Computed values

Crystal; Space group; Case; Method; Remark; Surface formation energy [J/m^2]
Sc2C; P-3m1, No. 164; (10-10) face, 11.4 Å film; LDA; doubtful: it includes the strain energy of another functional's geometry; 1.86
Fe2GeO5; Cmcm, No. 63; (001) face, 14.2 Å film; r²SCAN; -; 1.16